compound	space group	system	method	surface energy [J/m²]
monoclinic Ba₂Pd₂Zn	C2/c, #15	(311̄)-oriented surface	r²SCAN	0.52
Ac2CuSi2	Cmcm	(010) surface	r²SCAN	0.50
CuTi2TaS6	R-3	(0001) surface	r²SCAN+rVV10	0.52
rhombohedral Th₂CN	R3̄m, #166	(101̄4)-oriented surface	GGA-PBE	0.89
tetragonal Th₂O₂TeS	P4mm, #99	(001)-oriented surface	r²SCAN	0.29
rhombohedral OsPt₃B	R3̄m, #166	(011̄8)-oriented surface	r²SCAN	1.94
hexagonal LaPdSb	P6₃mc, #186	(202̄3)-oriented surface	r²SCAN+rVV10	1.22
triclinic Cs₄LiSiO₄	P1̄, #2	(110)-oriented surface	GGA-PBE	0.07